Computed values

| compound | space group | theory | SOC-induced valence-band spin splitting [meV] | valence-band spin-splitting coefficient α [eV Å] | spin splitting of the conduction band [meV] | spin-splitting coefficient α_CB [eV Å] |
|---|---|---|---|---|---|---|
| Ag2UW2O10 | Pnma | r²SCAN + spin-orbit coupling | 0.00 | 0.00 | 0.00 | 0.00 |